Compound	Case	Method	Remark	log₁₀ k (T = 200 °C, k in s⁻¹)	log₁₀ k (T = 300 °C, k in s⁻¹)	log₁₀ k (T = 400 °C, k in s⁻¹)
outward diffusion of F at the Cu(111) surface	2.0 F atoms/nm², from its most stable site up to 2.15 Å deep to that on the surface	RPBE + harmonic transition-state theory on rescaled rev-vdW-DF2 geometries and vibrations	not checked against measurements; almost no barrier, so only a formal rate	13.0	13.0	13.0